{"formula": "Sr4BiMoH4", "sg": "Cmmm, No. 65", "xc": "DFT (r2SCAN)", "average bond length from Mo to its 20 closest atoms [angstrom]": 3.894}